DFT results

According to r2SCAN, CaMgAg4 (F-43m, No. 216) has a resistivity at 300 K of a square wire 8 nm wide in r2SCAN of 26.4 μΩ cm. At the HSE06 level, CaThTa2O8 (C2, No. 5) shows a computed band gap of 5.81 eV. At the Boltzmann equation in PET-MAD, on a structure that the potential relaxed and DFT didn't level, LiIn2PTe2 (P3m1, No. 156) (temperature: 300) shows a mean lattice thermal conductivity at 300 K by the Boltzmann equation in a learned potential of 4.86 W/(m K), a lattice thermal conductivity in its best direction at 300 K by the Boltzmann equation in a learned potential of 6.30 W/(m K), a lattice thermal conductivity in its worst direction at 300 K by the Boltzmann equation in a learned potential of 1.99 W/(m K), a ratio of the best direction's lattice thermal conductivity to the worst's at 300 K by the Boltzmann equation in a learned potential of 3.17, a mean lattice thermal conductivity with one isotope of each element at 300 K by the Boltzmann equation in a learned potential of 4.94 W/(m K) and a share of the lattice thermal conductivity that is tunnelling between modes at 300 K by the Boltzmann equation in a learned potential of 0.90 %. According to r2SCAN, from the optical spectrum, CuZnS2 (R3m, No. 160) has a plasma energy of the free electrons of 3.67 eV. According to r2SCAN, Sr4La4Al7ReO24 (P-43m) has a magnetic moment of 0.00 μB/atom. According to r2SCAN, Hf5Al6C9 (R-3m) has a lowest plasma frequency of any direction of 0.47 eV, a highest plasma frequency of any direction of 4.62 eV, a plasma frequency along a of 4.62 eV, a plasma frequency along b of 4.62 eV, a plasma frequency along c of 0.47 eV and a root-mean-square Fermi velocity of 8.76 10⁵ m/s. According to r2SCAN, RbSnBi (C2221, No. 20) has a magnetic moment of 0.00 μB/atom. According to r2SCAN, LiCu (R-3m, No. 166) has a shear modulus of 28 GPa and a Young's modulus of 72 GPa. At the G0W0@r2SCAN level, KNbSe2 (P63/mmc, No. 194) (start: r²SCAN) shows an excess of the least direct gap over the band gap by G0W0 from r2SCAN of 0.30 eV. According to r2SCAN, a Zn8CrSn3O2N10(120) slab (Pc, No. 7) (spin-restricted) (remark: may be polar) has a surface energy of 1.22 J/m2. At the Boltzmann equation in PET-MAD, on a structure that the potential relaxed and DFT didn't level, RbYHgTe3 (Cmcm) (temperature: 300) shows a mean lattice thermal conductivity at 300 K by the Boltzmann equation in a learned potential of 0.61 W/(m K), a lattice thermal conductivity in its best direction at 300 K by the Boltzmann equation in a learned potential of 0.90 W/(m K), a lattice thermal conductivity in its worst direction at 300 K by the Boltzmann equation in a learned potential of 0.26 W/(m K), a ratio of the best direction's lattice thermal conductivity to the worst's at 300 K by the Boltzmann equation in a learned potential of 3.45, a mean lattice thermal conductivity with one isotope of each element at 300 K by the Boltzmann equation in a learned potential of 0.61 W/(m K) and a mean width of the phonons, as a share of their frequency, at 300 K by the Boltzmann equation in a learned potential of 4.85 %. According to r2SCAN, In2SbTe (R-3m, No. 166) has a formation energy of -0.25 eV/atom.